First-principles data

cubic ZrN, (001) facet, 13.7 Å thick layer by DFT-LDA => work function 2.65 eV [experiment: ZrN (Fm-3m): work function = 3.9 eV]
ordered Ta₀.₅Nb₀.₅N [Cmc2₁, no. 36], (110) facet, 12.3 Å thick layer by r2SCAN meta-GGA => work function 2.88 eV
Ga₄TeSeS₂, neutral point defect Ga_Te in a sheet, 32-atom supercell by vdW-DF-C09 (remark: doubtful) => work function 5.08 eV
ordered W₀.₅Mo₀.₅Te₂ [Pmn2₁, no. 31], ultrathin sheet, 2 layers thick by r2SCAN+SOC => work function 4.50 eV
Te-I, (0001) facet, 10.0 Å thick layer by WC => work function 4.36 eV [experiment: Te (P3121): work function = 4.8 eV (photoelectric)]
Fe₂O₃ [R3̄c, no. 167], (0001) facet, 8.9 Å thick layer by DFT (PBE) => work function 3.96 eV [experiment: work function = 5.4 eV (α, single crystal, (0001) face, polished and annealed)]
ZrNb₃ [Cmmm, no. 65], (100) facet, 11.5 Å thick layer by DFT (PBEsol) => work function 3.56 eV
Cu, (111) facet, 10.5 Å thick layer by rSCAN => work function 4.97 eV [experiment: work function = 4.85 eV ((111) face)]